First-principles data

HSE06 predicts that Ga on Zn's site next to Zn on Ga's site in InGaZnO4 [P2/m] (Ga and Zn ordered in rows, charge +1, spin 1/2, about C1 symmetry, nucleus: O with 1 Zn at 1.97 Å and 3 In at 2.17 to 2.19 Å, 2.92 Å from the atom with the most spin) has an isotropic ¹⁷O hyperfine constant A_iso of -3.74 MHz, a ¹⁷O anisotropic hfi parameter (A∥ − a)/2 of -5.68 MHz, an e²qQ/h for ¹⁷O of -0.76 MHz, an asymmetry of the EFG tensor of 0.62, a local spin population from Voronoi analysis of 0.030 electrons and an integrated s spin density inside the atomic PAW sphere of 0.001 electrons.

DD-PBE0 on HSE06 geometries predicts that a Mg-on-Hf substitution (MgHf) in monoclinic hafnium oxide (charge -1, spin 1/2, about C1 symmetry, nucleus: O with 2 Hf at 1.98 to 2.06 Å and 1 Mg at 2.02 Å, 2.78 Å from the atom with the most spin) (remark: this charge is never the stable one) has an isotropic ¹⁷O hyperfine constant A_iso of -5.09 MHz, a ¹⁷O anisotropic hfi parameter (A∥ − a)/2 of -4.24 MHz, an e²qQ/h for ¹⁷O of 0.82 MHz and a local spin population from Voronoi analysis of 0.023 electrons.

r2SCAN on HSE06 geometries gives the O self-interstitial next to the O self-interstitial (O_i–O_i) in quartz (silica) [P3_221] (charge 0, spin 1, about C1 symmetry, nucleus: O with 2 Si at 1.62 to 1.63 Å, 3.48 Å from the atom with the most spin) (remark: in a test radical the isotropic part was over 25% off the all-electron value) an isotropic ¹⁷O hyperfine constant A_iso of -2.46 MHz and a ¹⁷O anisotropic hfi parameter (A∥ − a)/2 of -1.64 MHz.

r2SCAN on HSE06 geometries predicts that an O-on-N substitution (ON) in h-boron nitride [P6_3/mmc] (at the measured lattice, charge 0, spin 1/2, about Cs symmetry, nucleus: O with 3 B at 1.44 to 1.61 Å, part of the defect, 1.61 Å from the atom with the most spin) (remark: in a test radical the isotropic part was over 25% off the all-electron value) has an isotropic ¹⁷O hyperfine constant A_iso of -86.5 MHz and a ¹⁷O anisotropic hfi parameter (A∥ − a)/2 of -5.55 MHz.

DD-PBE0 on HSE06 geometries gives the O self-interstitial (O_i) in β-gallium oxide [C2/m] (charge -1, spin 1/2, about Ci symmetry, nucleus: O with 3 Ga at 1.81 to 1.95 Å, 4.59 Å from the atom with the most spin, mean of 2 alike) (remark: this charge is never the stable one) an isotropic ¹⁷O hyperfine constant A_iso of -7.09 MHz, a ¹⁷O anisotropic hfi parameter (A∥ − a)/2 of -1.63 MHz, an e²qQ/h for ¹⁷O of 6.48 MHz and a local spin population from Voronoi analysis of 0.009 electrons.

HSE06 predicts that a W-on-Ti substitution (WTi) in rutile titanium dioxide [P4_2/mnm] (charge +1, spin 1/2, about D2h symmetry, nucleus: O with 3 Ti at 1.94 to 1.99 Å, 3.49 Å from the atom with the most spin, mean of 4 alike) has an isotropic ¹⁷O hyperfine constant A_iso of -0.34 MHz, a ¹⁷O anisotropic hfi parameter (A∥ − a)/2 of -0.20 MHz, an e²qQ/h for ¹⁷O of 1.66 MHz, an asymmetry of the EFG tensor of 0.87, a local spin population from Voronoi analysis of 0.000 electrons and a l = 1 component of the spin population in the atom's PAW sphere of -0.001 electrons.

r2SCAN on HSE06 geometries gives a Si-on-Al substitution next to an interstitial H atom (Si_Al–H_i) in α-alumina [R-3c] (charge -1, spin 1/2, about C3 symmetry, nucleus: O with 3 Al at 1.78 to 1.88 Å, 2.6 Å from the atom with the most spin, mean of 3 alike) (remark: in a test radical the isotropic part was over 25% off the all-electron value) an isotropic ¹⁷O hyperfine constant A_iso of -54.1 MHz and a ¹⁷O anisotropic hfi parameter (A∥ − a)/2 of -7.31 MHz.

r2SCAN on HSE06 geometries gives a hafnium–oxygen divacancy (VHf–VO) in hafnon (hafnium silicate) (charge -3, spin 1/2, about Cs symmetry, nucleus: O with 1 Si at 1.63 Å and 2 Hf at 2.12 to 2.26 Å, 1.63 Å from the atom with the most spin, mean of 2 alike) (remark: in a test radical the isotropic part was over 25% off the all-electron value) an isotropic ¹⁷O hyperfine constant A_iso of -40.8 MHz and a ¹⁷O anisotropic hfi parameter (A∥ − a)/2 of -10.0 MHz.

PBEsol on HSE06 geometries gives a Ti-on-Zr substitution (TiZr) in m-zirconia (charge +1, spin 1/2, about C1 symmetry, nucleus: O with 1 Ti at 1.86 Å and 2 Zr at 2.19 to 2.24 Å, 2.61 Å from the atom with the most spin) (remark: a lower, rearranged state exists) an isotropic ¹⁷O hyperfine constant A_iso of -8.01 MHz, a ¹⁷O anisotropic hfi parameter (A∥ − a)/2 of -16.7 MHz, an e²qQ/h for ¹⁷O of -1.71 MHz and a local spin population from Voronoi analysis of 0.110 electrons.

PBEsol on HSE06 geometries predicts that a La-on-Hf substitution (LaHf) in ordered Hf0.5Zr0.5O2 [Pc] (polar orthorhombic phase, Hf and Zr in alternate (001) planes, charge 0, spin 1/2, about C1 symmetry, nucleus: O with 1 Hf at 2.02 Å, 1 Zr at 2.15 Å, 1 O at 2.28 Å and 1 La at 2.51 Å, 2.28 Å from the atom with the most spin) (remark: a lower, rearranged state exists; the defect's images may have set the spin's place) has an isotropic ¹⁷O hyperfine constant A_iso of -28.8 MHz, a ¹⁷O anisotropic hfi parameter (A∥ − a)/2 of -54.6 MHz, an e²qQ/h for ¹⁷O of -5.30 MHz and a local spin population from Voronoi analysis of 0.355 electrons.

DD-PBE0 on HSE06 geometries gives a N-on-O substitution (NO) in bixbyite indium oxide (charge +3, spin 1, about C1 symmetry, nucleus: O with 4 In at 2.15 to 2.25 Å, 2.86 Å from the atom with the most spin) an isotropic ¹⁷O hyperfine constant A_iso of -3.44 MHz, a ¹⁷O anisotropic hfi parameter (A∥ − a)/2 of -2.21 MHz, an e²qQ/h for ¹⁷O of -1.22 MHz and a local spin population from Voronoi analysis of 0.031 electrons.

r2SCAN on HSE06 geometries predicts that interstitial F next to interstitial O in 4H-SiC [P63mc] (4H polytype, charge 0, spin 1/2, about Cs symmetry, nucleus: O with 1 C at 1.40 Å and 2 Si at 1.75 to 1.76 Å, part of the defect, 1.4 Å from the atom with the most spin) (remark: this charge is never the stable one; in a test radical the isotropic part was over 25% off the all-electron value) has an isotropic ¹⁷O hyperfine constant A_iso of -38.4 MHz and a ¹⁷O anisotropic hfi parameter (A∥ − a)/2 of -10.0 MHz.

HSE06 predicts that a vacancy of O in rutile GeO2 [P42/mnm] (charge +1, spin 1/2, about C2v symmetry, nucleus: O with 3 Ge at 1.88 to 1.91 Å, 1.88 Å from the atom with the most spin, mean of 2 alike) (remark: this charge is never the stable one) has an isotropic ¹⁷O hyperfine constant A_iso of -24.7 MHz, a ¹⁷O anisotropic hfi parameter (A∥ − a)/2 of -3.72 MHz, an e²qQ/h for ¹⁷O of 8.37 MHz, an asymmetry of the EFG tensor of 0.05, a local spin population from Voronoi analysis of 0.024 electrons and an integrated s spin density inside the atomic PAW sphere of 0.003 electrons.